Ba₂CoCuN₂ (Pmmm, no. 47) was studied in HSE06, where its net moment equals 0.00 μB per atom.

Within SOGGA, SmSc2O4Cl (P4/mmm) is found to have a net moment of 0.62 μB per atom.